When Re on the Al site in alpha-Al2O3 (space group #167) (charge -1, spin 1/2, about C1 symmetry, nucleus: Al with 6 O at 1.81 to 1.98 Å, 3.47 Å from the atom with the most spin) is calculated with DD-PBE0 on HSE06 geometries (remark: the isotropic part lacks core polarization), the ²⁷Al Fermi contact coupling A_iso is 10.8 MHz and the ²⁷Al anisotropic hyperfine constant b (A∥ = a + 2b) is 0.93 MHz.
When a Ti interstitial defect in zinc-blende SZn (space group #216) is calculated with hybrid DFT (HSE06) (remark: a lower state may be missing; a further charge may be stable; this method missed its lab check), the lowest value of q among the stable charge states is 0.00 e.
We ran RPBE//rev-vdW-DF2 on Si3H8/Si-terminated NbSi2(10-12) with an Br precoverage of 6.5 nm⁻² (supercell area of 1.53 nm²) (remark: the same calculation in rev-vdW-DF2 missed its lab check on clean surfaces; the surface itself rearranges; an adsorbed state may be short-lived) and found that its adsorbate binding energy (negative = attractive) is 0.30 eV.
When a surface Hf atom (bonded to 7 O; 1.8 Å below the adsorbate-free surface's top heavy atom) beside intact adsorbed NbCl5 on hydroxylated m-HfO2(-111) slab with 2.3 singly coordinated and 2.3 bridge-bonded OH groups per nm² of surface (coverage = 0.76/nm2) is calculated with PBEsol ΔSCF on r²SCAN+rVV10 geometries (remark: its lab check passed, but had no case like this; a bond of the surface opens; less sure for a transition metal in a compound), the Hf 4f7/2 binding energy shift relative to the substrate peak is 0.15 eV.
We ran rev-vdW-DF2 on adsorbed atomic Cl on Si-terminated TaSi2(10-12) precovered with 7.9 × 10¹⁴ Br atoms/cm² (supercell area of 1.53 nm²) (remark: this method missed its lab check on clean surfaces; the surface itself rearranges; the layer rearranges into a lower form than its reference; may include a further rebuilding of the surface) and found that its adsorbate binding energy (negative = attractive) is -2.73 eV and its shift in adsorption energy vs. the clean surface (positive if weaker) is 0.90 eV.
When Hf(MeCp)N adsorbed on Hf/N-terminated HfN(100) is calculated with rev-vdW-DF2, the q_ads (Bader) is -0.69 e, the work function shift on adsorption at 1 adsorbate per 1.03 nm² is 0.60 eV and the upper end of the adsorbate's harmonic vibrational spectrum is 3148 1/cm.
When W on Hf's site near the interface of monoclinic HfO2(001) on amorphous SiO2 (1.1 Å from interface 2 on the m-HfO2 side, 7-fold O-coordinated site) is calculated with DFT (r2SCAN) (remark: one site in one model; shallow levels aren't counted; includes a wider rearrangement of the stack), the most stable charge state for EF at the valence band maximum of monoclinic HfO2 is 2 e and the most stable charge state with the Fermi level at the conduction-band minimum of monoclinic HfO2 is -2 e.
When Be-doped polar orthorhombic HfO2 (Pca2₁) with Be on 3.12% of cation sites and charge-compensating vacancies on 1.56% of O sites (biaxially strained (-2%) (001) film, single Hf31BeO63 SQS, coherent polarization reversal through the tetragonal structure) is calculated with DFT (PBEsol) (remark: not checked against measurements; the tetragonal structure is distorted), the ferroelectric switching barrier is 52.9 meV per formula unit, the end-point energy difference of the switching path (final minus initial) at fixed dopant arrangement is 3.9 meV per formula unit and the ferroelectric polarization Ps along c, half of the total reversal 2P_s is 55.9 μC/cm².
We ran DFT (PBEsol) on the band of the antisymmetric deformation of CH3 bonded to Si (6 modes per cell) at the reacting site before the step O-SiMe3* + AlCl3 → O-AlCl2* + SiMe3Cl (earlier: SiMe3(NMe2) binds at O-H and loses NMe2 as HNMe2) on hydroxylated α-cristobalite SiO2(101) (single silanols, 4.9 OH/nm²) (1.6 nm² surface cell) (remark: not checked against measurements; rough, from few k-points) and found that its infrared intensity per cell, sum of the two in-plane polarizations is 6.5 km/mol.
We ran DFT (r2SCAN) on an O atom (bonded to 3 In and 1 Ga; 3.96 Å from the defect) at interstitial H (charge -1; as a hydroxyl; nearest metals In at 2.7 Å, Zn at 2.7 Å, Zn at 2.7 Å, Ga at 2.9 Å and Zn at 3.0 Å) in In-Ga-Zn oxide (amorphous, 2:1:2 metal atomic ratio) (remark: not checked against measurements; a learned potential made the glass; metals trap two of the electrons, and in HSE06 such forms are almost never as stable as charge +1; includes a lasting rearrangement of the glass; without the cell's charged background, about 0.2 eV higher per unit of positive charge; with the core hole its sign may differ) and found that its initial-state chemical shift of the O 1s binding energy from its mean in the defect-free film is -0.04 eV and its initial-state O 1s core-level binding energy shift relative to the same atom in the defect-free structure is -0.09 eV.
We ran HSE06 on r²SCAN geometries on an O atom (bonded to 1 In, 1 Ga and 2 Zn; 2.98 Å from the defect) at an O vacancy (charge 0; the missing O was bonded to 4 Zn; nearest metals Zn at 1.6 Å, Zn at 1.6 Å, Zn at 1.7 Å, Zn at 2.1 Å and Ga at 3.5 Å) in amorphous In-Ga-Zn oxide (In:Ga:Zn = 5:1:6) (remark: such values missed their lab check; a learned potential made the glass) and found that its ¹⁷O quadrupole coupling constant (C_Q) is 2.15 MHz.
We ran DFT (r2SCAN) on interstitial H in the Al2O3/Si(001) interface region (0.5 Å into the amorphous Al2O3 from interface 1, the upper (001) face of Si against Al2O3, bonded to 1 O at charge +1, bonded to 1 Al at charge -1, Fermi level at the VBM of Si, against H2 molecules) (remark: one site in one model; its rebonding leaves an atom further out short of a bond; not checked against measurements) and found that its formation energy, charge state 0 is 0.60 eV.
When Zn-for-Cu substitution in amorphous Cu50Ta50 (average over sites) is calculated with PBEsol on r²SCAN geometries (remark: not checked against measurements; a learned potential made the glass; only 2 sites gave a value), the substitutional formation energy referenced to bulk Zn and bulk Cu is -0.06 eV.
We ran DD-PBE0 on HSE06 geometries on a La monovacancy next to Hf on the La site in hexagonal La2O3 (space group #164) (charge -1, spin 1/2, about C1 symmetry, nucleus: O with 1 Hf at 2.09 Å, 1 O at 2.20 Å and 2 La at 2.41 to 2.56 Å, part of the defect, 2.2 Å from the atom with the most spin) (remark: this charge is never the stable one; not fully relaxed) and found that its ¹⁷O A_iso is -66.5 MHz, its ¹⁷O anisotropic hfi parameter (A∥ − a)/2 is -72.7 MHz, its CQ(¹⁷O) is -7.20 MHz and its atomic spin population (Voronoi partitioning) is 0.461 electrons.
We ran HSE06 on r²SCAN geometries on an In atom (bonded to 5 O; 3.95 Å from the defect) at interstitial H (charge -1; as a hydroxyl; nearest metals Zn at 2.6 Å, In at 2.9 Å, In at 2.9 Å, Ga at 3.0 Å and In at 3.1 Å) in In-Ga-Zn oxide (amorphous, 3:1:1 metal atomic ratio) (remark: such values missed their lab check, which had only other elements; a learned potential made the glass; it may ionize in a larger cell; metals trap two of the electrons, and in HSE06 such forms are almost never as stable as charge +1) and found that its quadrupole coupling constant C_Q of ¹¹⁵In is 77 MHz.
When Cl at the Σ5 (210)[001] symmetric tilt grain boundary in fcc Au (one solute atom per 0.76 nm²) is calculated with DFT (r2SCAN) (remark: not checked against measurements), the surface binding energy of the solute relative to a substitutional site in bulk Au, negative for binding, for the site inherited from the cleaved boundary is -2.08 eV.
When hydrogen interstitial defect in a-Sn-Zn-O, Sn/Zn = 1/2 (average over sites) is calculated with hybrid DFT (HSE06) (remark: a learned potential made the glass; not checked against measurements; the RPA puts such levels lower in energy; some of its traps are shallow in r2SCAN, and may ionise in a larger cell), the (+/-) CTL below the CBM is -0.54 eV, the Ec − E(+1/-1), both charge states taken after any downhill hop is -0.57 eV and the level depth EC − ε(+1/-1) with charge -1 limited to the hydride form is -0.87 eV.
When the band of the bend of OH bonded to Si (mixed with the Si-O stretch of OH bonded to Si; motion of the slab's own bonds; one mode per cell) at the reacting site after the step O-H* + Hf(NMe2)4 → O-Hf(NMe2)3* + HNMe2 on Si0.5Ge0.5(100) with OH on the Si atom and H on the Ge atom of every dimer, alternating sides along the row (1.2 nm² surface cell) is calculated with DFT (PBEsol) (remark: not checked against measurements; one random arrangement of the alloy; the product may have lower forms; rough, from few k-points), the infrared intensity per cell, sum of the two in-plane polarizations is 12 km/mol.
We ran DFT (r2SCAN) on Mn substituting for Ga at the As core of the Lomer edge dislocation in AsGa (space group #216) (Burgers vector 1/2⟨110⟩, line along ⟨110⟩, glide plane (001), core structure: 5/7 ring, one defect per 16.0 Å of line) (remark: not checked against measurements; the crystal between the cell's cores is strongly sheared) and found that its ε(0/-1) − E_VBM in the bulk is 0.11 eV.
We ran LAK on r²SCAN+rVV10 geometries on 2H-MoSe2 (P63/mmc) substitutionally doped with chlorine to 5.0×10²⁰ cm⁻³ (1.56% of the selenium sites) (layered bulk, q = 0 dopants in a periodic supercell, cell fixed at the host r2SCAN+rVV10 lattice, dopant site 3m, spin-orbit coupling not included) (remark: not checked against measurements; another form is close in energy, and other methods may prefer it) and found that its energy of the conduction-band valley at fractional position 0.25 along the K→H line relative to the conduction-band minimum, undoped host is 0.172 eV, its shift on doping of the conduction valley located 0.25 of the way from K to H relative to the conduction band minimum is 0.070 eV, its depth of the K hole valley below the top of the valence band in the undoped host is 0.315 eV and its shift on doping of the K hole-valley depth below the valence band maximum is -0.007 eV.
When Cr diffusing by the vacancy mechanism in Si2Zr (space group #63) (on Zr's site, paired with a Zr vacancy, axes c < a < b, rich limits from the pure elements or spontaneous vacancy formation, competing phases ignored) is calculated with PBEsol on r²SCAN geometries (remark: the same calculation in r2SCAN missed its lab check; may not be converged with the cell's size; an upper bound; diffusion in real samples may be far faster), the Q with thermal equilibrium vacancies (Zr-rich limit) is 7.64 eV and the Q with thermal equilibrium vacancies (Si-rich limit) is 5.36 eV.
When O diffusion along the Σ7(321)[-111] STGB in fcc Ir is calculated with DFT (r2SCAN) (remark: this method missed its lab check), the solute segregation energy from the preferred site in bulk iridium (negative for binding) is -1.12 eV.
We ran r²SCAN ΔSCF on r²SCAN+rVV10 geometries on an N atom (in C2H6N; bonded to 2 C, and to Si of the surface) of reacted Ti(NMe2)4 (split into C6H18N3Ti (on N and Si) and C2H6N (on Si)) on clean (0001) surface of β-Si3N4 (coverage = 0.67/nm2) (remark: its lab check passed, but had no case like this; the surface is metastable, as it has a lower form; other products may be lower) and found that its BE(N 1s) relative to E_vac of the surface prior to adsorption (single-line experimental calibration) is 403.82 eV, its N 1s binding energy shift relative to the substrate peak is 1.18 eV, its initial-state component of the N 1s binding energy shift with respect to the substrate line is 0.97 eV and its final-state component of the N 1s CLS (referenced to the substrate line) is 0.21 eV.
When the reaction TiCl4 → TiCl3* + Cl* (dissociative adsorption) on clean Al(111) (1.10 nm² supercell) is calculated with rev-vdW-DF2//r²SCAN+rVV10 (remark: r2SCAN+rVV10 missed its lab check on barriers; a structure isn't fully relaxed), the Ea from the adsorbed state is 0.18 eV, the relative energy of the transition state (zero = separated reactants) is -1.00 eV, the reverse activation barrier Ea(rev) is 0.04 eV and the overall energy barrier (largest rise from any state to a later one) is 0.18 eV.
When Mn on the B site in B2Hf (space group #191) is calculated with PBEsol on r²SCAN geometries (remark: not checked against measurements; may not be converged with the cell's size), the defect formation energy of dissolved Mn, chemical potentials fixed by bulk Mn and bulk B is 5.14 eV.
When a Si vacancy near the Al2O3/4H-SiC(0001) interface (SiC side of interface 2 between C-face 4H-SiC(000-1) and Al2O3, depth 4.0 Å, site with bonds to 4 C) is calculated with TASK (remark: one site in one model; the defect moves or rebonds away from this site; includes a wider rearrangement of the stack; involves a charge that breaks a bond of the interface's own; the same calculation in HSE06 missed its lab check), the spacing of the (q/q−1) and (q+1/q) charge transition levels, U_eff = ε(q/q−1) − ε(q+1/q), at q = +1 is -0.01 eV.
When CH3CH2I(a) → CH3CHI(a) + H(a) on the Ru(0001) surface with a preadsorbed chlorine density of 5.9 atoms/nm² (supercell area of 1.02 nm²) is calculated with harmonic transition-state theory on r²SCAN+rVV10//rev-vdW-DF2 (remark: the same calculation in rev-vdW-DF2 missed its lab check on clean surfaces' barriers; the barrier may be too high, as the path starts above the reactants' lowest state), the decadic logarithm of the forward rate coefficient in s⁻¹ at 200 °C is 3.8, the decadic logarithm of the forward rate coefficient in s⁻¹ at 300 °C is 5.3, the decadic logarithm of the forward rate coefficient in s⁻¹ at 400 °C is 6.3 and the lg(k_rev/s⁻¹) at 300 °C, site-normalised, unit coverages is 7.3.
When NH4⁺-assisted cleavage by F⁻ of the Si–O bond in a Si(OSiH3)(OH)2-OH cluster representing SiO2 in water (3 additional explicit water molecules, 1 M preassociated etchant, associative pathway) is calculated with LC-ωPBE-D3(BJ)/SMD//B3LYP-D4 (remark: this method missed its lab check), the free energy of activation ΔG_act (25 °C, max. rise from reactants or any prior minimum) is 62.0 kJ/mol and the log10 of the Eyring rate constant per bond (s⁻¹) at 25 °C and 1 M preassociated etchant is 1.9.
When Ge on the P site in cubic InP (space group #216) (charge 0, spin 1/2, about C1 symmetry, nucleus: In with 3 P at 2.56 to 2.58 Å and 1 Ge at 2.58 Å, 2.58 Å from the atom with the most spin) is calculated with PBEsol on HSE06 geometries (remark: sensitive to the k-mesh; the isotropic part lacks core polarization), the A_iso(¹¹⁵In) is -42.0 MHz and the ¹¹⁵In dipolar hyperfine coupling T (A∥ = A_iso + 2T) is 2.68 MHz.
We ran r²SCAN with semicore states on an O atom (bonded to 2 In and 1 Zn at 1.98 to 2.27 Å) in amorphous In-Zn oxide (In:Zn = 2:1) (defect-free, quenched sample 3) (remark: such values missed their lab check; a learned potential made the glass) and found that its ¹⁷O quadrupole coupling constant (C_Q) is 1.90 MHz.
We ran DD-PBE0 on N_O in amorphous Ga-Zn oxide (Ga:Zn = 5:1) (for EF at the conduction band minimum and ½N2 and ½O2 reservoirs, at the oxygen site formerly bound to gallium at 1.84, 1.86 and 2.01 Å) (remark: a learned potential made the glass; not checked against measurements, and a related check on crystals missed; a single hole may be bound too weakly; one site in one model; may include the glass's own relaxation) and found that its formation energy of the defect in the 0 charge state is 4.54 eV.
When Ni diffusing by the vacancy mechanism in CoSi2 (space group #225) (from substitutional Ni on the Si sublattice plus an Si vacancy, the most stable pair having Ni on an Co site) is calculated with DFT (r2SCAN) (remark: not checked against measurements; the host rearranges differently round the pair and the lone vacancy), the vacancy–solute binding energy, positive for attraction is 0.46 eV.